DFT results

r2SCAN+rVV10 run on ZrGeSeS3 (space group Cmc21, orthorhombic) finished: shortest S–S bond length = 2.08 angstrom, shortest Ge–S bond length = 2.35 angstrom, shortest Ge–Se bond length = 2.45 angstrom, shortest Zr–S bond length = 2.61 angstrom
r2SCAN+rVV10 run on K3U3GeS8 (space group R-3m, rhombohedral) finished: shortest U–S bond length = 2.73 angstrom, shortest Ge–S bond length = 2.74 angstrom, shortest K–S bond length = 3.16 angstrom